1. C8H7SbTe2 in P21: N12 (remark: doubtful: it includes the strain energy of another functional's geometry) ΔE_f 0.24 eV per atom
2. Ga2BN2Sb in P3m1, trigonal, fixed Al2BN2Sb cell: r²SCAN+rVV10 D(E) averaged from about 0.4 eV below to about 0.4 eV above E_F 0.102 states/eV per atom
3. copper mercury aluminum selenide (CuHgAlSe3) in Cm, monoclinic: PBEsol mean atomic volume 23.6 Å^3/atom
4. AlIn6As6P in R3m, rhombohedral: PBEsol ΔE_f -0.22 eV per atom